TiAu, (100) film, about 14 Å thick, with Pt for the outermost Au by r²SCAN (remark: doubtful) -> work function 4.20 eV
Al2 Ga1 P2 Sb1(100) surface (I-4m2), 10.0 Å slab by PBEsol -> ionization energy 4.87 eV
In1 N1 (F-43m) by r²SCAN -> lattice constant a 4.999 Å; vs experiment: a = 4.98 Å (3C, 298 K)
Ba2 Pd2 S1 Se3 (Pm) by WC -> volume 27.2 Å³/atom
kotulskite (PdTe) (P63/mmc), (10-10) facet, 7.2 Å slab by PBEsol -> work function 4.74 eV
Y3RhIn2Al3 (P-62m), (10-10) surface, 6.2 Å film by PET-MAD-S 1.6 (machine-learned potential) -> surface energy 1.26 J/m2
O6 Sb1 Sc1 Sr2 (C2/m), Bi substitutional on Sb, site fraction 1/4 by optB88-vdW -> calculated widest gap near the Fermi level 2.458 eV, calculated gap between filled and empty levels 2.458 eV
Pt1 S1 (P42/m), Co substitutional on Pt (site 3 of 3), 12.5% Co doping by r²SCAN -> net spin moment of the cell 1 μB, largest spin moment on one atom 1.137 μB
At1 Tl1(001) surface (Fm-3m), 7.0 Å slab by HSE06 (remark: doubtful: the k-points may have missed a band edge, or a crossing of bands) -> electron affinity 2.64 eV
Bi4 Ca1 Cs4 Mg2 Sr1 (I-42m) by HSEsol -> mean electron mass 0.13 m_e
Ca2MgGa3Al4 (P-4m2), neutral Ca vacancy, 30-atom cell, from the pure elements by LDA (remark: doubtful: it includes the strain energy of another functional's geometry) -> defect formation energy 2.75 eV
BeZn4S5 (R3m), (11-20) surface, 5.6 Å film by r²SCAN -> ionization energy 6.36 eV
Co3 Pd1(100) surface (I4/mmm), 3.6 Å slab by LDA+SOC -> net moment 1.48 μB/atom
Sb1 Th1(110) surface (Pm-3m), 10.8 Å slab by r2SCAN+SOC (remark: doubtful: it includes the strain energy of another functional's geometry) -> surface energy 0.76 J/m2
C3 Cd1 Hg2 N6 (C2/m) by HSE06 -> volume 13.9 Å³/atom
Pt4Ni (I4/m), neutral Ni vacancy, 30-atom cell by PBEsol -> mean outward shift of the defect site's first shell of neighbours -0.021 Å, largest shift of a host atom 0.027 Å
Pt7Ag5 (P2/m), neutral Pt-on-Ag antisite (next to 8 Ag and 4 Pt), 24-atom cell by HSE03 -> density of states within about 0.4 eV of the Fermi level 0.667 states/eV per atom
rocksalt ZrC, Mn substitutional on Zr, site fraction 1/16 by r²SCAN -> lattice constant a 4.687 Å, mean distance from the doped site to its 6 nearest neighbours 2.298 Å, change in volume per atom -1.562 %
Sr2Pt3PdSi4 (P-4m2), neutral Si vacancy (site 1 of 3), 30-atom cell, from the pure elements by PBEsol -> defect formation energy 1.74 eV
Fe6 Ni2 Pd1 Pt1 (P4mm) by BEEF-vdW -> density of states within about 0.2 eV of the Fermi level 0.810 states/eV per atom, spin polarisation near the Fermi level -61.95 %, largest spin moment on one atom 2.869 μB
Pd1 Te2 (P-3m1), Ge substitutional on Pd, site fraction 1/9 by MS-PBEl (remark: doubtful) -> density of states within about 0.4 eV of the Fermi level 0.443 states/eV per atom
Al1 Ru1 Zr1 (P31m), neutral Zr vacancy, 27-atom supercell by PBEsol -> density of states within about 0.4 eV of the Fermi level 0.666 states/eV per atom
Rb2Li2PbO4 (C2/m) by EV93 -> mean electron mass 0.51 m_e
Nb6 Rh1 W1(100) surface (I4/mmm), 4.6 Å slab by HSE12 -> work function 4.37 eV
Au1 Cu1 Si1(110) surface (F-43m), 6.1 Å slab by vdW-DF3-opt1 -> work function 4.89 eV
Mg3 Pt1 Si2 Y3(10-10) surface (P-62m), 12.4 Å slab by PBEsol -> surface energy 1.41 J/m2
Ni2 P2 Ta1 (P-3m1) by r²SCAN -> density of states within about 0.2 eV of the Fermi level 0.515 states/eV per atom
Hf4InC2Sb, (11-20) film, about 8 Å thick (on the ordered crystal's own axes), with Bi for the outermost Sb by r²SCAN -> density of states within about 0.2 eV of the Fermi level 0.487 states/eV per atom
H1 La1 O1 (R-3m), Cl substitutional on O, site fraction 1/8 by PBEsol -> calculated widest gap near the Fermi level 2.091 eV, calculated gap between filled and empty levels 0.196 eV
Pb1 Se2 (Pnnm), neutral Se-on-Pb antisite, 24-atom supercell by r2SCAN0 -> calculated widest gap near the Fermi level 0.845 eV, calculated gap between filled and empty levels 0.845 eV
Cu1 Ni2 Ti1 (P4/mmm) by r2SCAN+SOC -> density of states within about 0.4 eV of the Fermi level 0.458 states/eV per atom
Cr2 Gd1 Si2(100) surface (I4/mmm), 5.7 Å slab by PBEsol (remark: doubtful) -> work function 3.98 eV